First-principles data

Crystal	Space group	Case	Method	Calculated energy gap [eV]	experimental value
RbInS2	R-3m, No. 166	-	QSGW	3.44	-
In3GaAl4Sb3As5	Pm, No. 6	-	HSE06	0.99	-
CdZnS2	Pmn21	(110) surface, 6.8 Å film	r2SCAN	2.37	-
Cu2HgGeSSe3 (010) surface	Cm, No. 8	4.0 Å film	HSE06	1.96	-
Mg2CdS2Se	Cmc21	(100) surface, 18.5 Å film	HSE06	3.50	-
Ta8Ru (110) surface	I4/mmm, No. 139	13.8 Å film	HISS	0.00	-
Pt5Sn (010) surface	Cmmm, No. 65	11.9 Å film	r2SCAN+SOC	0.00	-
Hg2Al5In3Sb8Te2	Pm, No. 6	-	HSE06	1.10	-
Hf3Zr2MnGaSb2	Amm2, No. 38	-	HSE06	0.00	-
K2Ni4Te3Se	Amm2	-	HSE06	0.00	-
γ-magnesium orthogermanate	-	-	HSE06	5.28	Mg2GeO4 (spinel, Fd-3m): optical gap = 5.1 eV (film, spectroscopic ellipsometry)
La2Fe3 (10-10) surface	P-3m1, No. 164	7.0 Å film	HSE06	0.00	-
TaAl	I41/amd	-	HSE03	0.00	TaAl (phase not stated): band gap = 0 eV (metallic, no gap)
ZrPdGe	Pnma, No. 62	-	r2SCAN+D3(BJ)-ATM	0.00	-
Hg2Zn3S2Te3 (100) surface	Imm2, No. 44	8.4 Å film	r2SCAN	0.99	-
FeCuPd8Pt	Cm, No. 8	-	r2SCAN	0.00	-
TiNbMo2N4 (11-20) surface	P-6m2, No. 187	4.3 Å film	HSE06	0.00	-
MgZrAl	-	(10-10) film, about 14 Å thick (on the ordered crystal's own axes), with Si for the outermost Al	HISS	0.00	-
LaPd2GaGe	P4/nmm	(100) surface, 6.5 Å film	PBEsol+DMFT	0.00	-
CoPtGe4 (11-20) surface	R-3m, No. 166	8.1 Å film	HSE06	0.00	-
Pd4Cu (110) surface	I4/mmm, No. 139	7.7 Å film	r2SCAN+D3(BJ)	0.00	-
Zr2TiGe2 (101) surface	P4/mbm, No. 127	11.6 Å film	OFR2	0.00	-
Cu4Cd2Ge2SeSTe6	Cm, No. 8	-	HSE06	0.79	-
YbHgSn (11-20) surface	P6_3mc, No. 186	4.8 Å film	HSE06	0.00	-